Simulation summary

Ag5In4 (P-1) by DFT-r2SCAN => nearest neighbours (Ag–In) 2.87 Å
orthorhombic MoWSc (Imma, orthorhombic) by DFT-r2SCAN => nearest neighbours (Mo–Mo) 2.67 Å, nearest neighbours (W–Mo) 2.69 Å, nearest neighbours (Sc–W) 3.14 Å
CeNi2Al3 (P6/mmm) by DFT-r2SCAN => nearest neighbours (Ni–Al) 2.52 Å, nearest neighbours (Ce–Ni) 3.04 Å
monoclinic CsCdS3C3N3 (P21/c, monoclinic) by DFT-r2SCAN => nearest neighbours (C–N) 1.17 Å, nearest neighbours (C–S) 1.63 Å, nearest neighbours (Cd–N) 2.29 Å, nearest neighbours (Cd–S) 2.70 Å, nearest neighbours (Cs–N) 3.23 Å
monoclinic Pu2UK2S6 (C2/m, monoclinic) by r2SCAN+rVV10 => nearest neighbours (U–S) 2.70 Å, nearest neighbours (Pu–S) 2.78 Å, nearest neighbours (K–S) 3.20 Å
rhombohedral MnMo3Zr2 (R-3m, rhombohedral) by DFT-r2SCAN => nearest neighbours (Mo–Mo) 2.63 Å, nearest neighbours (Mo–Mn) 2.69 Å, nearest neighbours (Zr–Mn) 3.09 Å
trigonal MoMgF6 (P-31c, trigonal) by r2SCAN+U => nearest neighbours (Mo–F) 1.97 Å, nearest neighbours (Mg–F) 1.99 Å
rhombohedral Ti2C (R-3m, rhombohedral) by DFT-r2SCAN => nearest neighbours (Ti–C) 2.11 Å
triclinic C15H11ClN4 (P-1, triclinic) by r2SCAN+rVV10 => nearest neighbours (H–N) 1.03 Å, nearest neighbours (C–H) 1.08 Å, nearest neighbours (C–N) 1.29 Å, nearest neighbours (C–C) 1.37 Å, nearest neighbours (C–Cl) 1.74 Å
monoclinic Fe2Sc2CP2 (C2/m, monoclinic) by DFT-r2SCAN => nearest neighbours (Fe–C) 1.76 Å, nearest neighbours (Fe–P) 2.18 Å, nearest neighbours (Sc–C) 2.41 Å
tetragonal Bi5AuSr8 (I-4, tetragonal) by r2SCAN+rVV10 => nearest neighbours (Sr–Bi) 3.33 Å, nearest neighbours (Sr–Au) 3.38 Å
Sr2Pd2As (C2/m) by r2SCAN+rVV10 => nearest neighbours (Pd–As) 2.47 Å, nearest neighbours (Sr–Pd) 3.10 Å
HfZr2Rh4As4 (Pm) by DFT-r2SCAN => nearest neighbours (Rh–As) 2.43 Å, nearest neighbours (Zr–As) 2.68 Å, nearest neighbours (Hf–As) 2.80 Å
cubic Zn20Fe2Zr (Fd-3m, cubic) by DFT-r2SCAN => nearest neighbours (Fe–Zn) 2.44 Å, nearest neighbours (Zn–Zn) 2.55 Å, nearest neighbours (Zr–Zn) 2.98 Å
orthorhombic Rh3Ni2V3 (Immm, orthorhombic) by DFT-r2SCAN => nearest neighbours (V–Ni) 2.48 Å, nearest neighbours (V–Rh) 2.58 Å
AcCuO3 (Pm-3m) by DFT-r2SCAN => nearest neighbours (Cu–O) 1.96 Å, nearest neighbours (Ac–O) 2.77 Å